DFT results

Calculations on nickel zinc selenide (NiZnSe2) (R-3m) ((0001) plane strained biaxially by -2.4%, remaining dimensions unchanged) with DFT (PBEsol) yield a calculated E_gap of 0.00 eV. With r2SCAN meta-GGA, we obtain for RuNiGeSi (P21) a calculated E_gap of 0.00 eV. Calculations on potassium lithium sulfide (K5LiS6) (Amm2) with HSE06@PBE yield a calculated E_gap of 2.41 eV. Calculations on C2 Si2 Sn1 Ta1 (Imm2) with DFT (PBE) yield a calculated E_gap of 0.00 eV. With HSE06@PBE, we obtain for strontium hafnium tantalum oxide (SrHfTa2O8) (Cm) a calculated E_gap of 5.07 eV. With HSE06@PBE, we obtain for a 2D sheet of S1 Se5 W3 (biaxially strained in plane by +0.5%) a calculated E_gap of 2.18 eV. With PBE0@PBE, we obtain for Y2HfSiO7 (Cm) a calculated E_gap of 7.24 eV. Calculations on scandium gallium oxide (ScGaO3) (R32) with DFT (PBEsol) yield a calculated E_gap of 3.92 eV. Calculations on potassium gold manganese sulfide (KAuMnS2) (I-4m2) with DFT (PBE) (remark: not the ground state) yield a calculated E_gap of 0.24 eV. With RPBE, we obtain for C2 Ge1 Pb1 (R3m) a calculated E_gap of 0.00 eV. Calculations on KLaHf2O6 (Fm-3m) with HSE06@PBE yield a calculated E_gap of 4.88 eV. Calculations on C4 Si1 (R3m) ((0001) plane strained biaxially by +2%, remaining dimensions unchanged) with DFT-LDA yield a calculated E_gap of 1.12 eV. Calculations on Fe2P-type Pd2Si (at p = 2.5 GPa) with DFT (PBE) yield a calculated E_gap of 0.00 eV. Measurements on Pd2Si (P-62m) at ambient pressure find a band gap of 0 eV (a metal, no gap). Calculations on palladium gold indium antimonide (Pd2Au3In2Sb3) (P2/m) with WC yield a calculated E_gap of 0.00 eV. Calculations on strontium aluminum titanium oxide (SrAl2TiO6) (P4/mmm) with GW (G0W0@PBE) yield a calculated E_gap of 1.21 eV. With DFT (PBE), we obtain for Al1 C1 N4 Ti4 (R3m) a calculated E_gap of 0.00 eV. Calculations on MgZn5O6 (P-4m2) with HSE06@PBE yield a calculated E_gap of 2.64 eV. Calculations on lithium copper oxide (Li3CuO3) (P4_2/mnm) (+3% (001) biaxial strain) with B3LYP yield a calculated E_gap of 2.96 eV. Measurements on Li3CuO3 (phase not stated) find a band gap of 0.88 eV (298 K, n-type). With B3LYP, we obtain for As1 Ga3 Sb2 (Imm2) (-2.4% strain along [100], no Poisson relaxation) (remark: doubtful: the step to a band edge, which was taken from another method's bands, may not hold here) a calculated E_gap of 0.00 eV. With GLLB-SC, we obtain for Hg1 S2 Se1 Zn2 (Imm2) a calculated E_gap of 1.42 eV. Calculations on intermetallic LiAu (I4_1/amd) with DFT (PBEsol) yield a calculated E_gap of 0.00 eV. Calculations on CoSn2 (I4/mcm) (-1.5% biaxial strain in the (001) plane) with revPBE yield a calculated E_gap of 0.00 eV. With revPBE, we obtain for potassium tantalum niobium oxide (K2TaNbO6) (P4/mmm) (-1% (001) biaxial strain) a calculated E_gap of 1.69 eV. Measurements on unstrained KTa0.5Nb0.5O3 (alloy) find a band gap of 3.6 eV. With GW (G0W0@PBEsol), we obtain for Sc2 Se2 Te1 (R3m) a calculated E_gap of 0.93 eV. With DFT (PBE), we obtain for Mg2 O6 Si1 Ti1 (R3) ([11-20] axis strained uniaxially by -2.4%) a calculated E_gap of 3.35 eV. Calculations on Sc2Ge2Te5 (P-3m1) with PW91+SOC yield a calculated E_gap of 0.49 eV. With WC, we obtain for As2 Sb2 Se3 Te3 (Cm) (remark: doubtful: the gap is so narrow that the bands may be crossed or inverted) a calculated E_gap of 0.07 eV. With BLYP, we obtain for intermetallic YNiBi (F-43m) (keeping the YPtBi lattice) a calculated E_gap of 0.00 eV. Calculations on a sheet of GeSe with DFT-LDA yield a calculated E_gap of 0.81 eV. Calculations on lead titanium zirconium oxide (PbTi2ZrO6) (I-42m) with DFT (PBEsol) yield a calculated E_gap of 0.00 eV. Calculations on gamma-Ge3N4 (Fd-3m) (+3% strain along [001], no Poisson relaxation) with HSE06@PBE yield a calculated E_gap of 2.95 eV. Calculations on Cu2InGaO4 (P-3m1) (+1.2% biaxial strain in the (0001) plane) with RPBE yield a calculated E_gap of 0.53 eV.